Computed values

| formula | space group | case | functional | remark | result |
|---|---|---|---|---|---|
| bare InP(110) | - | reaction ZnEt2 → ZnEt* + Et* (dissociative adsorption), 1.47 nm² cell | r²SCAN+rVV10 | - | zero-point correction to the activation barrier (from the adsorbed state) 0.01 eV; zero-point correction to the transition-state energy (relative to the separated reactants) -0.02 eV; zero-point correction to the adsorption energy before reaction -0.03 eV; zero-point correction to the reaction energy (from the separated reactants to the product) 0.01 eV |
| AlN (10-10) face with all top aluminum sites singly occupied by OH and all top nitrogen sites singly occupied by hydrogen | - | Si atom (in Cl5Si2; bonded to 2 Cl and Si, and to O of the surface) of the adsorbed product of the step O-H* + Si2Cl6 → O-Si(SiCl3)Cl2* + HCl (SiCl3 = trichlorosilyl), surface concentration Γ = 1.08 nm⁻² | r²SCAN+rVV10 | the surface is metastable, as it has a lower form; the product may have lower forms | shortest bond length Si-Cl 2.06 Å; longest bond length Si-Cl 2.07 Å; bond length Si-Si 2.35 Å; bond length Si-O (to the surface) 1.59 Å; height above the adsorbate-free surface's top heavy atom 1.5 Å |
| SiH3Cl* → SiH3* + Cl* on Ru/Si-terminated RuSi(110) (CsCl-type) with 13.4 O per nm² already adsorbed | - | surface cell area 0.97 nm² | RPBE//rev-vdW-DF2 | the layer has a lower arrangement that the search missed; the barrier may be too high, as the path starts above the reactants' lowest state; the surface itself rearranges; counts from the reactant's rearranged layer; the top may be too high, as its layer is in a higher form than the reactant's; may include a further rebuilding of the surface | energy of the transition state relative to the gas-phase reactant 3.25 eV |
| monoclinic HfO2(-111) fluorinated to 18.3 F atoms/nm² | - | C atom (bonded to 2 H and C, and to Hf of the surface) of intact adsorbed AlEt3, surface concentration Γ = 0.76 nm⁻² | r²SCAN ΔSCF on r²SCAN+rVV10 geometries | not checked against measurements; the surface is metastable, as it has a lower form; partly dissociated, with a bond stretched by over 18%; a bond of the surface opens | core-level C 1s binding-energy shift (relative to C bonded to 2 H, C and Al in gaseous AlEt3) 0.90 eV; initial-state part of the C 1s shift (relative to C bonded to 2 H, C and Al in gaseous AlEt3) 2.40 eV; final-state (screening) part of the C 1s shift (relative to C bonded to 2 H, C and Al in gaseous AlEt3) -1.50 eV |
| hydroxyl-terminated wurtzite ZnO(0001) with bridging OH at a surface density of 5.6 nm⁻² | - | surface Zn atom (bonded to 4 O; 1.3 Å below the adsorbate-free surface's top heavy atom; one of 2 alike) beside the adsorbed product of the step OH* + H2S → SH* + H2O, surface concentration Γ = 0.92 nm⁻² | r²SCAN+rVV10 | the slab has an unscreened polarization field; the product may have lower forms | shortest bond length Zn-O 1.96 Å; longest bond length Zn-O 2.08 Å |
| gaseous LuMe | - | name: methyllutetium | binary-encounter-Bethe (BEB) theory on G0W0 levels//ωB97X-D3(BJ) | not checked against measurements | total electron-impact ionization cross section at 8 eV 0.681 Å²; total electron-impact ionization cross section at 10 eV 1.54 Å²; total electron-impact ionization cross section at 12 eV 2.45 Å²; total electron-impact ionization cross section at 15 eV 3.75 Å²; total electron-impact ionization cross section at 20 eV 5.62 Å²; total electron-impact ionization cross section at 30 eV 7.82 Å² |
| surface reaction TiBr4* → TiBr3* + Br* on the silicon-terminated (111) face of C54-phase TiSi2 at an initial N(CH3)2 coverage of 3.7 per nm² | - | surface cell area 1.36 nm² | r²SCAN+rVV10//rev-vdW-DF2 | the same calculation in rev-vdW-DF2 missed its lab check on clean surfaces' barriers; an adsorbed state may be short-lived; the surface itself rearranges; the layer rearranges into a higher form than its reference, and a lower one may exist; the barrier may be far too high, as the top wasn't joined to the reactant; no saddle, as the path falls straight to the products | energy of the proposed path's top above the adsorbed reactant 1.37 eV |
| H2F3⁻ attack on a Si(OSiH3)(OH)F-OSiH3 cluster representing SiO2 with Si–O bond rupture in aqueous medium | - | microsolvated by 3 extra waters, 1 mol/L etchant, associative route | ωB97M-V/SMD//B3LYP-D4 | this method missed its lab check; the change with temperature is unreliable | Gibbs energy barrier at 80 °C (largest rise from the reactants or any minimum reached first) 46.3 kJ/mol; log10 of the Eyring rate per bond in s⁻¹ (80 °C, 1 mol/L of etchant) 6.0 |
| silicon carbide | P63mc | recoiling C atom, 4H phase, one MD run in a 192-atom cell at 0 K, primary knock-on atom at one of the nonequivalent lattice sites with 4 silicon neighbours, launched with 32.6 eV roughly 3° from [10-10] and 59° from head-on with a bonded atom, its line of flight missing the silicon atom 3.5 Å ahead by 0.7 Å | r²SCAN molecular dynamics | - | distance of the struck atom from its site (at 270.34 fs) 5.90 Å |
| non-crystalline In-Zn oxide of metal composition In:Zn = 1:2 | - | H atom (neighbours Zn at 1.60 Å (which has 3 O), Zn at 1.69 Å (4 O); nearest O at 2.73 and 2.84 Å) at interstitial H (charge -1; as H on metal; nearest metals Zn at 1.6 Å, Zn at 1.7 Å, Zn at 3.2 Å, Zn at 3.2 Å and Zn at 3.2 Å) | r2SCAN meta-GGA | such values missed their lab check, which had only other elements; a learned potential made the glass; usually not the lowest form at this charge; the sign means little, as η is near 1 | quadrupole coupling C_Q of ²H 0.051 MHz; field-gradient asymmetry η 0.92 |
| HfSiO4 | I41/amd | Al on Si's site next to B on Si's site, charge -1, spin 1/2, about Cs symmetry, nucleus: Al with 4 O at 1.72 to 1.73 Å, part of the defect, 3.2 Å from the atom with the most spin | DD-PBE0 on HSE06 geometries | - | quadrupole coupling eQVzz/h of ²⁷Al -9.42 MHz; net spin on the atom (in its Voronoi cell) -0.001 electrons |
| organosilicate glass (SiCOH) with 25% of the bridging O atoms replaced by CH2 (Si32C16O48H32 supercell) | - | reaction Si-C + H2S → Si-SH + H-C of one molecule with one Si-C bond, site selected as typical, Si–C distance 1.84 Å, first shell of 3 O and 1 C for the attacked Si, 2 H and 2 Si for the leaving C, Si–C–neighbor angles 110°, 110°, 110° | r²SCAN+rVV10 | not checked against measurements; the glass is a bond-switching model | energy of the molecule beside the bond before it reacts (relative to the free gas and the empty glass) -0.48 eV |
| Si–O bond-breaking reaction of the SiO2 model cluster Si(OSiH3)(OH)2-OH with HF and H3PO4 in water | - | with 3 extra water molecules treated explicitly, 1 mol L⁻¹ preassembled etchant, via an associative pathway | r²SCAN-D4/SMD//B3LYP-D4 | this method missed its lab check | Gibbs energy barrier at 25 °C (largest rise from the reactants or any minimum reached first) 46.0 kJ/mol; log10 of the Eyring rate per bond in s⁻¹ (25 °C, 1 mol/L of preassociated etchant) 4.7 |
| isolated Co adatom on Au(111) under 3% biaxial tensile strain | - | - | r²SCAN+rVV10 | - | distance to the nearest Au atom (at its lowest site) 2.49 Å; height above the clean surface's outermost atom (at its lowest site) 1.57 Å; Bader charge (at its lowest site) 0.50 e; magnitude of its Hirshfeld spin moment (at its lowest site) 2.19 μB; energy in the hcp hollow less that in the fcc hollow 0.035 eV |
| glassy Si2N2O | - | reaction Si-N + CH3OH → Si-OCH3 + H-N of one molecule with one Si-N bond, at one 1.73 Å bond picked for a low transition state, with the attacked Si bonded to 1 O and 3 N, and the leaving N to 3 Si at angles of 93° and 156° to the bond, with the molecule beside it, before it reacts | r²SCAN+rVV10 | a learned potential made the glass; other bonds change too | Bader charge of the attacked Si 3.09 e; Bader charge of the leaving N -2.31 e; Bader charge of the molecule's O -1.32 e; Bader charge of the transferred H 0.65 e |
| cyclo[C(CH3)(NCH3)N(CH3)Si]* → SiN(C(CH3)(NCH3))(CH3)* over the (111)-oriented Ni surface | - | - | optB88-vdW//rev-vdW-DF2 | not checked against measurements; a bond is so stretched that an adsorbate may be little more than its pieces | reaction energy (each species adsorbed separately) -0.58 eV |
| β-silicon nitride | P63/m | vacancy on the nitrogen sublattice neighboring a boron atom occupying a silicon lattice site, 3-coordinate N site, mean N–Si bond length 1.73 Å, spin-only moments 1 μB (charge +1) and 0 μB (charge 0) | HSE06 hybrid DFT | one charge is never the lowest (negative U); from an extrapolated curve; such values missed their lab check | relaxation energy (charge +1, from the geometry of charge 0) 1.35 eV; Huang Rhys factor (charge +1, from the geometry of charge 0) 35 |
| gaseous Cu(nacnac)(PF3)⁻ | - | doublet, anion of: (N,N'-dimethyl-2,4-pentanediiminato)(trifluorophosphine)copper | ωB97X-D3(BJ) | - | Hirshfeld charge on the Cu atom 0.30 e; Hirshfeld charge on the N,N'-dimethyl-2,4-pentanediiminato ligand -0.60 e; Hirshfeld charge on the trifluorophosphine ligand -0.70 e; Hirshfeld spin population on the Cu atom 0.09; Hirshfeld spin population on the N,N'-dimethyl-2,4-pentanediiminato ligand 0.02; Hirshfeld spin population on the trifluorophosphine ligand 0.90 |
| alpha-quartz silica | - | oxygen self-interstitial neighboring a hafnium atom occupying a silicon lattice site, lowest-energy configuration for each charge state | DD-r²SCAN | not checked against measurements | relaxation volume (charge 0) 30.9 Å³; slope of the formation energy with tensile biaxial strain in the (001) plane (charge 0) -105 meV/%; slope of the formation energy with tensile strain under uniaxial stress along [100] (charge 0, minimum over orientations) -67 meV/%; slope of the formation energy with tensile strain under uniaxial stress along [100] (charge 0, maximum over orientations) -19 meV/% |
| non-crystalline In-Ga oxide of metal composition In:Ga = 1:5 | - | O atom (bonded to 3 Ga; 2.68 Å from the defect) at an O vacancy holding one H (charge -1; as H on metal; the missing O was bonded to 3 Ga; nearest metals Ga at 1.9 Å, Ga at 2.1 Å, Ga at 2.2 Å, Ga at 3.2 Å and Ga at 3.3 Å) | HSE06 on r²SCAN geometries | such values missed their lab check; a learned potential made the glass; metals trap two of the electrons, and in HSE06 such forms are almost never as stable as charge +1 | quadrupole coupling C_Q of ¹⁷O 5.82 MHz |
| hydroxylated α-Al2O3(0001) (15.3 bridging OH/nm²) | - | loss peak (mostly the antisymmetric deformation of CH3 bonded to N) in the infrared difference spectrum (after less before, reacting groups only, field normal to the surface, 20 cm-1 line width) of the step O-H* + O-SiMe2(NMe2)* → (O)2SiMe2* + HNMe2 (earlier: SiMe2(NMe2)2 binds at O-H and loses NMe2 as HNMe2), cell area 1.4 nm² | r²SCAN+rVV10 | not checked against measurements; the product may have lower forms | infrared intensity lost (per cell, as that of one line of the same height) 7.4 km/mol |
| gas-phase abstraction pathway from Sn(CH3)4 + H to Sn(CH2)(CH3)3 + H2 | - | - | ωB97X-D3(BJ) | - | activation entropy at 298 K and 1 bar (from separated reactants, doublet path) -76.5 J/(mol K); zero-point contribution to the activation enthalpy (from separated reactants, doublet path) -5.8 kJ/mol |
| non-crystalline Ga-Zn oxide of metal composition Ga:Zn = 5:1 | - | O atom (bonded to 1 Ga and 2 Zn; 3.06 Å from the defect) at an O vacancy holding one H (charge -1; as H on metal; the missing O was bonded to 3 Ga and 1 Zn; nearest metals Ga at 1.6 Å, Ga at 1.7 Å, Ga at 2.3 Å, Zn at 2.6 Å and Ga at 3.4 Å) | HSE06 on r²SCAN geometries | such values missed their lab check; a learned potential made the glass; metals trap two of the electrons | quadrupole coupling C_Q of ¹⁷O 5.21 MHz |
| ZrF4 in the amorphous phase | - | reaction Zr* + 4 F* + 4 SiH4(g) → Zr vacancy + ZrH4(g) + 4 SiH3F(g) at a top Zr atom (originally bonded to 6 F), 1.39 nm² surface cell | HSE06-D3(BJ)//r²SCAN+rVV10 | r2SCAN+rVV10 missed its lab check on which materials etch; one site of one small amorphous model | overall reaction energy per atom removed 7.68 eV |